DFT results

We ran DFT-r2SCAN on AlB2-type tantalum diboride and found that its hyperbolic window width ΔE is 0.00 eV, its C* value in CIELAB colour space is 1, its CIE L* is 87, its a* (redness/greenness) is 1, its b* is 0.0 and its ω_p,mid/ω_p,max (principal values) is 0.96.
When Hf2Sn intermetallic (space group Pnma) is calculated with DFT-r2SCAN, the hyperbolic window width ΔE is 0.00 eV, the C* value in CIELAB colour space is 3, the CIE L* is 77, the a* (redness/greenness) is 0.00, the b* is 3 and the smallest eigenvalue of the plasma frequency tensor is 2.00 eV.
When ScPdSi (space group Pnma) is calculated with DFT-r2SCAN, the hyperbolic window width ΔE is 0.00 eV, the C* value in CIELAB colour space is 4, the CIE L* is 75, the a* (redness/greenness) is 1, the b* is 4 and the smallest eigenvalue of the plasma frequency tensor is 2.42 eV.
We ran DFT-r2SCAN on GaTi4N3 (gallium titanium nitride) (space group P6_3/mmc) and found that its hyperbolic window width ΔE is 0.00 eV, its C* value in CIELAB colour space is 12, its CIE L* is 84, its a* (redness/greenness) is -1, its b* is 12 and its smallest eigenvalue of the plasma frequency tensor is 1.70 eV.
When ThCu3 intermetallic (space group Cmcm) is calculated with DFT-r2SCAN, the hyperbolic window width ΔE is 0.00 eV, the C* value in CIELAB colour space is 8, the CIE L* is 82, the a* (redness/greenness) is 0.00, the b* is 8 and the smallest eigenvalue of the plasma frequency tensor is 3.97 eV.
We ran DFT-r2SCAN on Pt5AlP (platinum aluminum phosphide) (space group P4/mmm) and found that its hyperbolic window width ΔE is 0.00 eV, its C* value in CIELAB colour space is 1, its CIE L* is 82, its a* (redness/greenness) is 1, its b* is 0.0 and its smallest eigenvalue of the plasma frequency tensor is 2.86 eV.
We ran DFT-r2SCAN on ZrTiZn2 intermetallic (space group P4/mmm) and found that its hyperbolic window width ΔE is 0.00 eV, its C* value in CIELAB colour space is 3, its CIE L* is 78, its a* (redness/greenness) is 3, its b* is 2 and its smallest eigenvalue of the plasma frequency tensor is 1.71 eV.
When Pd5Se (space group C2/m) is calculated with DFT-r2SCAN, the hyperbolic window width ΔE is 0.00 eV, the C* value in CIELAB colour space is 4, the CIE L* is 82, the a* (redness/greenness) is 1, the b* is 4 and the smallest eigenvalue of the plasma frequency tensor is 3.59 eV.
We ran DFT-r2SCAN on ZrMo7 (space group P4/mmm) and found that its hyperbolic window width ΔE is 0.00 eV, its C* value in CIELAB colour space is 3, its CIE L* is 83, its a* (redness/greenness) is -1, its b* is 3 and its smallest eigenvalue of the plasma frequency tensor is 6.63 eV.
When ThPt2Ge2 (space group P4/nmm) is calculated with DFT-r2SCAN, the hyperbolic window width ΔE is 0.00 eV, the C* value in CIELAB colour space is 4, the CIE L* is 74, the a* (redness/greenness) is 4, the b* is -2 and the smallest eigenvalue of the plasma frequency tensor is 3.03 eV.